With r²SCAN with independent particles and G0W0's gap, at 157 nm, we obtain for tetragonal Sr(PF6)Cl (No. 129) (gap: G0W0, wavelength: 157, thickness: 500) a real part of the refractive index at 157 nm (provided the direct gap exceeds the photon energy) of 1.55 and a double refraction at 157 nm (if that is longer than the direct-gap wavelength) of 0.031.